First-principles data

Within r²SCAN, Y3CuTe5 (Cm) is found to have a density of 5.43 g/cm³, an energy above competing phases of 35 meV/atom and a cohesive energy of 4.46 eV/atom. Within r2SCAN+rVV10, Bi2Cu2O5 (R-3m) is found to have a density of 8.52 g/cm³, an energy above competing phases of 276 meV/atom, a cohesive energy of 3.91 eV/atom and a states at Fermi level of 0.16 per eV per atom. BaCuGaP$_2$ (P2$_1$/c) was studied in r²SCAN, where its formation energy equals -0.8 eV per atom. Within r²SCAN, MnCuGe (F-43m) is found to have a magnetic moment of 1.3 μB per atom. Sr$_2$LaScO$_5$ (P2$_1$/c) was studied in r²SCAN, where its magnetic moment equals 0.0 μB per atom. Within r2SCAN+DMFT at 600 K with a fixed double counting, paramagnetic, ReFePt$_2$ (I4/mmm) (double counting: fixed, kelvin: 600) is found to have a paramagnet's gap by DMFT of 0.0 eV and a largest instantaneous local moment along one axis by DMFT of 2.31 μB. YFe2B2 (I4/mmm) was studied in r²SCAN, where its formation energy equals -0.3 eV per atom. Within r²SCAN, Mo3Mn2C (I4/mmm) is found to have a calculated band gap of 0.0 eV. Bi$_2$O$_3$ (bismuth trioxide) (Ama2) was studied in HSE06 with spin-orbit coupling, where its excess of the least direct gap over the band gap by HSE06 with spin-orbit coupling equals 0.03 eV and its narrowing of HSE06's band gap by spin-orbit coupling equals 0.16 eV. Within r2SCAN+rVV10, YCuAlP (P-4m2) is found to have a density of 4.78 g/cm³, an energy above competing phases of 41 meV/atom, a cohesive energy of 4.96 eV/atom and a states at Fermi level of 0.17 per eV per atom. Within r²SCAN, a (010) slab of CoPd$_5$Ge$_2$Si (Amm2) is found to have a work function of 4.7 eV. Within r²SCAN, CaMgO2 (Pmn21) is found to have a magnetic moment of 0.0 μB per atom. A (101) slab of T′-lanthanum cuprate (I4/mmm) was studied in r²SCAN (remark: may be polar), where its surface energy equals 1.0 J/m². Ni2Pd9CdTe2 (P4/mmm) was studied in r²SCAN, where its formation energy equals -0.2 eV per atom. Within r²SCAN, CaIrTe$_3$ (Cmcm) (non-spin-polarized) is found to have a formation energy of -0.8 eV per atom. Within r²SCAN, Sc$_3$MoN$_5$ (R-3m) is found to have a volume of 12 Å³ per atom. A (11-20) slab of VZn$_2$ (P6/mmm) was studied in r2SCAN+D4, where its surface energy equals 1.8 J/m². Sr$_2$MgGe$_2$O$_7$ (P-42$_1$m) was studied in r²SCAN, where its bulk modulus equals 84 GPa. Ta2VO7 (Cc) was studied in r2SCAN+U+rVV10, where its volume equals 11 Å³ per atom. MgZnBeS$_3$ (R3m) was studied in r2SCAN+rVV10, where its formation energy equals -1.2 eV per atom. Within r²SCAN, the (210) surface of Ba2PbWO6 (Fm-3m) (remark: perhaps lowered by a distortion) is found to have a surface energy of 0.4 J/m². Rh3V2O10 (P21/c) was studied in r²SCAN, where its bulk modulus equals 119 GPa. Within r²SCAN, Zr$_2$CrMn$_2$Pd$_{13}$ (P-62m) is found to have a bulk modulus of 167 GPa. NiPd$_2$ (I4/mmm) (double counting: fixed, bands: pbesol, kelvin: 600) was studied in PBEsol+DMFT at 600 K with a fixed double counting, paramagnetic, where its paramagnet's gap by DMFT equals 0.0 eV, its mass enhancement by DMFT equals 1.90, its electronic heat capacity coefficient γ by DMFT, per formula unit equals 33.9 mJ/(mol K²), its paramagnet's largest lasting local moment along one axis by DMFT equals 0.60 μB and its largest instantaneous local moment along one axis by DMFT equals 1.08 μB. Nb$_4$P$_3$N (R3m) was studied in r2SCAN+rVV10, where its magnetic moment equals 0.0 μB per atom. Ni$_2$ZnGe (Fm-3m) was studied in r²SCAN, where its volume equals 12 Å³ per atom. Bi$_3$InTe$_6$ (Pm) was studied in r2SCAN+rVV10, where its magnetic moment equals 0.0 μB per atom. LiTaO2 (R3m) was studied in r²SCAN, where its volume equals 10 Å³ per atom. Y$_{12}$Fe$_5$Pb (Immm) was studied in r²SCAN, where its calculated band gap equals 0.0 eV. AcMn$_2$Si$_2$ (I4/mmm) was studied in r²SCAN, where its density equals 6.62 g/cm³, its energy above competing phases equals -68 meV/atom, its cohesive energy equals 4.42 eV/atom and its states at Fermi level equals 0.44 per eV per atom. Ag$_2$OF (P-6m2) was studied in r²SCAN, where its magnetic moment equals 0.0 μB per atom. AgPtSe2 (R3m) was studied in r2SCAN+rVV10, where its volume equals 21 Å³ per atom.